Calculated properties

Task: estimate the ωB97M-V//r2SCAN+rVV10 result for RuCp2 adsorbed on amorphous Al2O3 with 7.2 F per nm² (undissociated, 0.90 molecules/nm²) (remark: not checked against measurements; one small patch, and a learned potential made the glass; the surface is metastable, as it has a lower form).
Answer: ΔE_ads (negative means binding) -1.03 eV

Q: What does r2SCAN+rVV10//rev-vdW-DF2 give for SiH2Br2 adsorbed on Si-terminated C49-TiSi2(021) (axes a < c < b) (remark: the same calculation in rev-vdW-DF2 missed its lab check; some starts fell apart, so it may be short-lived)?
A: The binding energy to the surface (negative if bound) is -0.38 eV and the formation energy relative to HBr(g), SiH₄(g) and H₂(g) is -1.98 eV.